non-crystalline In₂O₃, O atom (bonded to 3 In; 3.00 Å from the defect) at an O vacancy holding one H (charge +1; as H on metal; the missing O was bonded to 3 In; nearest metals In at 2.0 Å, In at 2.2 Å, In at 2.5 Å, In at 3.2 Å and In at 3.7 Å) by r2SCAN (remark: such values missed their lab check; a learned potential made the glass) → nuclear quadrupole coupling constant C_Q of ¹⁷O 4.88 MHz, EFG asymmetry parameter η 0.39
SnO₂:P (P42/mnm, 4.17% of the Sn sublattice, [P] = 1.1×10²¹ cm⁻³), periodic array of neutral dopants, at the undoped r2SCAN lattice, no spin-orbit coupling by TASK on r2SCAN geometries (remark: not checked against measurements) → number of conduction electrons per impurity atom 1
aqueous cleavage of the Si-N bond of Si(OH)3-NHSiH3 (a cluster model of silicon nitride) by H2O2 (keeping its O-O bond), 3 further explicit waters, etchant at 1 mol/L, associative path by PBE0-D3(BJ)/SMD//B3LYP-D4 (remark: this method missed its lab check; in ωB97M-V/SMD it lies below a neighboring minimum, so is no barrier from that side) → first transition-state free energy with respect to infinitely separated reactants (silicon–oxygen bond formation and hydrogen transfer, 25 °C) 81.1 kJ/mol, free energy of the hydrogen-transfer transition state TS2 with respect to the isolated reactants at 25 °C 75.7 kJ/mol
bare (0001) face of ruthenium, reaction MoOF4 → MoF4* + O*, 1.01 nm² cell by r2SCAN+rVV10 (remark: a structure isn't fully relaxed; an unconfirmed saddle) → d_TS(Mo–O) of the bond cleaved in the reaction 2.13 Å, lower bound for the imaginary normal-mode frequency of the first-order saddle point 42 cm-1
tetragonal (P42/nmc) ZrO2 with Ca on 6.25% of the cation sites and compensating vacancies on 3.12% of the O sites, clamped to the polar phase's (001) plane at -2% biaxial strain, in its own lowest orientation, one quasi-random Zr30Ca2O62 cell by HSE06 on r2SCAN+rVV10 geometries (remark: not checked against measurements) → calculated band gap (counting any defect levels) 5.60 eV
the reaction SiHF* → SiH* + F* on Si-terminated tetragonal MoSi2(112) by rev-vdW-DF2 (remark: this method missed its lab check; the surface itself rearranges) → forward activation barrier from the adsorbed reactant 0.52 eV
reaction Ti(N(CH3)2)Cl2* → TiCl2* + N(CH3)2* on Si-terminated C54-TiSi2(111) by RPBE//rev-vdW-DF2 → forward activation barrier from the adsorbed reactant 0.46 eV
reaction W(cyclo[CCHCHCHCHCH])(C6H6)* → W(C6H6)* + cyclo[CCHCHCHCHCH]* on Si-terminated tetragonal WSi2(112) by r2SCAN+rVV10//rev-vdW-DF2 (remark: this method puts whole depositions too far uphill) → reaction energy with each species adsorbed separately -1.85 eV
amorphous MoO3 with 4.1 OH per nm² (a model of molybdenum's native oxide), reaction O-H* + MoOF4 → O-MoF4(OH)*, 1.46 nm² cell, gas at 10 Pa by transition-state theory on HSE06-D3(BJ)//r2SCAN+rVV10 (remark: r2SCAN+rVV10 missed its lab check on sticking probabilities; an upper limit; from a constrained structure, not a true saddle; one patch of a glass that a learned potential made; with estimated vibrations) → log10[k(250 °C)/s⁻¹] for the adsorbed precursor state reacting 0.1
AlN (101̄0) surface, OH:Al = 1:1 and H:N = 1:1 in the top layer, OH on Al and H on N, reaction O-H* + MoO2Cl2 → O-MoO2Cl* + HCl (first ligand exchange), 0.93 nm² cell by r2SCAN+rVV10 → Bader partial charge of the reacting oxygen atom at the transition state -1.36 e, Bader partial charge of the reacting hydrogen atom at the transition state 0.48 e, Bader partial charge of the reacting molybdenum atom at the transition state 2.63 e, Bader partial charge of the reacting chlorine atom at the transition state -0.57 e
free-standing HfO₂ slab (parent phase: tetragonal P42/nmc, orientation: (110), cation layers: 8), indexed on a 3.6 × 3.6 × 5.2 Å cell, with 2 H2O taken up on each face per 26 Å² cell by r2SCAN+rVV10 (remark: not checked against measurements; it may have no barrier to the lower form; sensitive to the arrangement of H; only metastable) → magnitude of the vacuum potential step across the slab 0.01 eV, change in ionization potential relative to the bare film (from the bulk VBM, averaged over both surfaces) -2.26 eV
perovskite phase of BaSnO₃, (001) film at -1% biaxial strain, space group P4/mmm, pseudocubic axes a ≤ b by PBEsol on r2SCAN+rVV10 geometries (remark: not checked against measurements; functionals give different space groups) → average BEC of Ba along a 2.78 e, average Z*_bb(Ba) 2.78 e, average dynamical effective charge of barium in the c direction 2.78 e, average BEC of Sn along a 4.41 e, average Z*_bb(Sn) 4.41 e, average dynamical effective charge of tin in the c direction 4.45 e
amorphous In-Ga-Zn-O (In:Ga:Zn = 3:1:1), O atom (of a hydroxyl; neighbours In at 2.14 Å (which has 6 O), In at 2.34 Å (6 O), In at 2.43 Å (5 O); H at 0.969 Å; 0.97 Å from the defect) at interstitial H (charge +1; as a hydroxyl; nearest metals In at 2.5 Å, In at 2.8 Å, In at 2.9 Å, In at 3.1 Å and In at 3.1 Å) by r2SCAN with a full core hole (remark: such values missed their lab check; a learned potential made the glass) → O K-edge onset energy relative to that of the same atom in the defect-free cell 2.33 eV, O K-edge XAS spectral centroid relative to that of the same atom in the absence of the defect 0.96 eV
Si, silicon–antimony defect pair (Siᵢ–Sb_Si), charge 0, spin 1/2, about Cs symmetry, nucleus: Si with 4 Si at 2.32 to 2.37 Å, 5.08 Å from the atom with the most spin, mean of 2 alike by r2SCAN on HSE06 geometries (remark: the isotropic part lacks core polarization) → ²⁹Si a_iso -45.5 MHz, ²⁹Si anisotropic hyperfine parameter b (with A∥ = a + 2b) -3.46 MHz
gaseous Co(CO)2(NO)(NCMe)⁺, doublet, cation of: (acetonitrile)dicarbonyl(nitrosyl)cobalt by ωB97X-D3(BJ) → Hirshfeld spin population on the nitrosyl ligand -0.82, Hirshfeld spin population on the acetonitrile ligand 0.04
zircon-type HfSiO₄, silicon-site vacancy, net spin 2 μB at charge -2 and 1 μB at charge -3 by r2SCAN (remark: one charge is never the lowest (negative U); the spin is unsure; the carrier changes its orbital on the way; the carrier moves to other atoms on the way, and a lower barrier may exist; such barriers missed their lab check, and real ones can be far lower) → Marcus electron-capture barrier, q = -2 2.13 eV